[r2SCAN+rVV10] Ta2PbS7 (space group C2/m): E_f = -0.80 eV atom⁻¹
[DFT (r2SCAN)] Zr7C2 (space group C2/m): E_f = -0.41 eV atom⁻¹
[r2SCAN+U] VY2O5 (space group P212121): E_f = -3.42 eV atom⁻¹
[r2SCAN+rVV10] In2GePo (space group I-42d): E_f = -0.12 eV atom⁻¹
[DFT (r2SCAN)] Au5BO4 (space group C2): E_f = -0.62 eV atom⁻¹
[DFT (r2SCAN)] Be2Ni3CoMnSi (space group P4/nmm): E_f = -0.44 eV atom⁻¹
[DFT (r2SCAN)] PrCs3N2 (space group P-421m): E_f = -0.37 eV atom⁻¹
[DFT (r2SCAN)] Ni2Fe (space group Cmmm): E_f = -0.11 eV atom⁻¹
[DFT (r2SCAN)] Sr2LaGaS5 (space group P21/c): E_f = -2.01 eV atom⁻¹
[DFT (r2SCAN)] PtCo2V (space group Pmmn): E_f = -0.20 eV atom⁻¹
[DFT (r2SCAN)] Al9Mn2 (space group P21/c): E_f = -0.07 eV atom⁻¹
[DFT (r2SCAN)] CuPd5Ir2Mn4 (space group P4/mmm): E_f = -0.25 eV atom⁻¹
[r2SCAN+U] Cu2Ge3O8 (space group C2/m): E_f = -1.52 eV atom⁻¹
[DFT (r2SCAN)] dicobalt silicide (space group Pnma): E_f = -0.32 eV atom⁻¹ [experiment: formation enthalpy = -27.6 kcal/mol (298 K, listed as formation energy)]
[DFT (r2SCAN)] Co2MnO6H (space group Pmn21): E_f = -1.39 eV atom⁻¹
[DFT (r2SCAN)] Ru5B2 (space group P63/mmc): E_f = -0.10 eV atom⁻¹
[r2SCAN+U] FeCuBaF6 (space group R-3m): E_f = -2.79 eV atom⁻¹
[DFT (r2SCAN)] ordered ScSn0.5Ge0.5 (space group P21/m): E_f = -0.75 eV atom⁻¹
[DFT (r2SCAN)] Be2Li3As2Cl (space group I4/mmm): E_f = -0.94 eV atom⁻¹
[r2SCAN+U] MoSbO4 (space group I41md): E_f = -1.82 eV atom⁻¹
[DFT (r2SCAN)] Mn2KP2 (space group I4/mmm): E_f = -0.68 eV atom⁻¹
[DFT (r2SCAN)] Ga2Ir3FeMn6 (space group I-4m2): E_f = -0.40 eV atom⁻¹
[DFT (r2SCAN)] bismuth oxide (space group Pnma): E_f = -1.24 eV atom⁻¹ [experiment: Bi2O3 (monoclinic, P21/c): formation enthalpy = -574 kJ/mol (298 K)]
[r2SCAN+rVV10] magnesium tetraborate (space group Pmn21): E_f = -2.61 eV atom⁻¹